## Ba2LaInN in Cmcm
r2SCAN results
net moment: 0.0 μB/atom

## CsRu2B2 in I4/mmm
r2SCAN results
energy of formation: 0.0 eV/atom

## PtTe in R-3m
r2SCAN results
density: 11.34 g/cm³
energy above competing phases: -12 meV/atom
cohesive energy: 4.36 eV/atom
states at Fermi level: 0.45 per eV per atom

## Li2HfAs2 in P-3m1
r2SCAN results
net moment: 0.0 μB/atom